When an H atom (of a hydroxyl; nearest O at 1.002 and 1.62 Å; its O has Zn at 2.01 Å (which has 4 O), Zn at 2.02 Å (5 O), In at 2.17 Å (6 O)) at an O vacancy holding two H (charge +2; as one H on metal and a hydroxyl; the missing O was bonded to 1 In, 1 Ga and 1 Zn; nearest metals Ga at 1.8 Å, In at 2.4 Å, Zn at 2.5 Å, Zn at 3.0 Å and Ga at 3.6 Å) in am-InGaZnO4 is calculated with HSE06 on r2SCAN geometries (remark: such values missed their lab check, which had only other elements; a learned potential made the glass), the ²H NMR quadrupolar coupling parameter C_Q is 0.186 MHz and the EFG asymmetry parameter η is 0.02.